Formula; System; Theory; Remark; per-cell infrared absorption intensity for light polarized normal to the surface [km/mol]
alpha-cristobalite SiO2 (101) surface carrying 4.9 × 10¹⁴ single silanols/cm²; "band of the Si-O stretch of OH bonded to Si (mixed with the bend of OH bonded to Si; the lower in wavenumber of 2 such; one mode per cell) at the reacting site after the step O-HfCl3* + H2O → O-HfCl2(OH)* + HCl (earlier: HfCl4 binds at O-H and loses Cl as HCl), slab model with a cell area of 1.6 nm²"; r2SCAN+rVV10; "not checked against measurements; the product may have lower forms"; 65